DFT results

Within DFT-r2SCAN, Ba2GaNbO6 (Fm-3m) (no spin) is found to have a ΔHf of -2.9 eV/atom.
Au₂Ge₂La (I4/mmm, #139) (without spin polarization) was studied in DFT-r2SCAN, where its ΔHf equals -0.6 eV/atom.
Within r2SCAN+U, A-site-ordered perovskite BiCr₄Mn₃O₁₂ is found to have a ΔHf of -2.1 eV/atom.
SSe₃SnTl₄ (P1̄, #2) was studied in r2SCAN+rVV10, where its ΔHf equals -0.5 eV/atom.
Within r2SCAN+U+rVV10, Cl₆LiTi₂ (C2, #5) is found to have a ΔHf of -1.9 eV/atom.
B₄CeFe₄ (P4₂/n, #86) was studied in DFT-r2SCAN, where its ΔHf equals -0.3 eV/atom.
GdRu4Sn4Sb2 (I-42m) was studied in DFT-r2SCAN, where its ΔHf equals -0.4 eV/atom.
Ba₂O₆PaTi (Fm3̄m, #225) was studied in DFT-r2SCAN, where its ΔHf equals -3.5 eV/atom.
Within DFT-PBE, Mn₂OS (I4̄2d, #122) is found to have a ΔHf of -1.0 eV/atom.
FeCl2F (C2/c) was studied in r2SCAN+U, where its ΔHf equals -1.5 eV/atom.
Within r2SCAN+rVV10, Co₃Hf₃SbTe₃ (R3m, #160) is found to have a ΔHf of -0.6 eV/atom.
CuMn₂NP₂Sr₂ (Immm, #71) was studied in DFT-r2SCAN, where its ΔHf equals -0.8 eV/atom.
Within DFT-PBE, Ti2VSi6 (C222) is found to have a ΔHf of -0.5 eV/atom.
Within r2SCAN+rVV10, AsTe₂ (C2, #5) is found to have a ΔHf of 0.0 eV/atom.
Within r2SCAN+rVV10, K₂MnSe₂ (Ibam, #72) is found to have a ΔHf of -1.3 eV/atom.
Within r2SCAN+U, F₈LuPa (P4̄2m, #111) is found to have a ΔHf of -4.2 eV/atom.